Calculated properties

According to r2SCAN+rVV10, the (0001) surface of Hf20C16Sb8I [P-3m1] has a surface formation energy of 0.16 J m⁻².